Calculated properties

BeZn2Se2Te (P3m1) (ε_biax = +2.25% in the (10-10) plane) was studied in GLLB-SC, where its hole conductivity effective mass (directional harmonic mean) equals 0.322 mₑ.
Ba2I3Br (P-3m1) was studied in r2SCAN meta-GGA, where its hole conductivity effective mass (directional harmonic mean) equals 0.794 mₑ.
C18H14N2S4 (P2_1/c) (ε_biax = +0.5% in the (100) plane) was studied in rVV10 (remark: doubtful), where its hole conductivity effective mass (directional harmonic mean) equals 4.404 mₑ.
MgAg2ZrSe4 (I-4) was studied in r2SCAN meta-GGA, where its hole conductivity effective mass (directional harmonic mean) equals 1.150 mₑ, its Voigt–Reuss–Hill shear modulus equals 9.77 GPa, its isotropic Young's modulus in the Voigt–Reuss–Hill (VRH) scheme equals 27.48 GPa, its second-order elastic constant C11 equals 58.06 GPa and its second-order elastic constant C12 equals 43.52 GPa.
borazine (BNH2) (1.5 GPa) was studied in DFT-LDA, where its hole conductivity effective mass (directional harmonic mean) equals 8.683 mₑ.
RbTl3I4 (Cmmm) was studied in DFT (PBEsol) (remark: doubtful), where its hole conductivity effective mass (directional harmonic mean) equals 0.352 mₑ.
Within DFT-LDA, C5H4P2O3Te2 (P-1) is found to have a hole conductivity effective mass (directional harmonic mean) of 1.098 mₑ.
Within r2SCAN meta-GGA, zinc-blende gallium(III) nitride (F-43m) (uniaxial ε_[110] = +1.6%, ε⊥ = 0) is found to have a hole conductivity effective mass (directional harmonic mean) of 0.381 mₑ, a strain energy per atom of 3.258 meV per atom and an axial stress under uniaxial loading (tensile positive) of 5.834 GPa. Experiment gives unstrained GaN (zincblende, wurtzite) a hole mass of 0.6 m_e (300 K).
Within r2SCAN+D3(BJ), C3H5AuIN (P21/m) (remark: doubtful) is found to have a hole conductivity effective mass (directional harmonic mean) of 1.717 mₑ.
C2H12Ga2N2 (P2_1/c) was studied in r2SCAN+D4 (remark: doubtful), where its hole conductivity effective mass (directional harmonic mean) equals 3.645 mₑ.
Within r2SCAN meta-GGA, MgZn5SiO8 (Immm) is found to have a hole conductivity effective mass (directional harmonic mean) of 0.880 mₑ and a median of the optical transition energies of 10.45 eV.
Within HSE06 hybrid DFT, CaZrSeO6 (P312) (remark: doubtful) is found to have a hole conductivity effective mass (directional harmonic mean) of 5.565 mₑ.
KTiSe2 (C2/c) (keeping the RbTiSe2 lattice) was studied in DFT (PBEsol) (remark: doubtful: the gap is so narrow that the bands may be inverted), where its hole conductivity effective mass (directional harmonic mean) equals 2.820 mₑ.
Within GAM, C10H18Br2N4Se2Sn (P-1) (remark: doubtful) is found to have a hole conductivity effective mass (directional harmonic mean) of 2.666 mₑ.
MgCu2SiSSe3 (P1) (P1 ordered phase, 50% dissimilar pairs) was studied in r2SCAN meta-GGA, where its hole conductivity effective mass (directional harmonic mean) equals 0.503 mₑ and its ΔE relative to the Cm ordered structure (67% unlike pairs) equals 15.59 meV per atom.
Within DFT (PBEsol), Pb4SbBr5 (C2/m) (keeping the Ba4SbBr5 lattice) is found to have a hole conductivity effective mass (directional harmonic mean) of 0.344 mₑ.
Y2C3N6 (C2/m) (uniaxial ε_[010] = +2%, ε⊥ = 0) was studied in r2SCAN meta-GGA (remark: doubtful), where its hole conductivity effective mass (directional harmonic mean) equals 1.608 mₑ.
alpha-krypton difluoride (I4/mmm) was studied in GLLB-SC (remark: doubtful: the differences between the cells may be largely numerical noise or rounding), where its hole conductivity effective mass (directional harmonic mean) equals 1.285 mₑ.
Within WC, lithium nitrate (R-3c) is found to have a hole conductivity effective mass (directional harmonic mean) of 3.550 mₑ.
SrO2 (C2/c) (+1.5% shear strain between [010] and [001]) was studied in MS-B86bl (remark: doubtful: the differences between the cells may be largely numerical noise or rounding), where its hole conductivity effective mass (directional harmonic mean) equals 1.724 mₑ.
CsSn2Br5 (I4/mcm) (+3% uniaxial deformation along [110]) was studied in DFT (PBEsol) (remark: doubtful), where its hole conductivity effective mass (directional harmonic mean) equals 1.677 mₑ.
h-boron nitride (-3.6% uniaxial deformation along [1-100]) was studied in GFN1-xTB (tight binding) (remark: doubtful), where its hole conductivity effective mass (directional harmonic mean) equals 1.227 mₑ.
Bi2SO5 (P1) was studied in r2SCAN meta-GGA, where its hole conductivity effective mass (directional harmonic mean) equals 0.973 mₑ.
Within r2SCAN meta-GGA, ZnCdH4F8 (F222) (remark: doubtful: two programs disagree under PBEsol) is found to have a hole conductivity effective mass (directional harmonic mean) of 2.767 mₑ.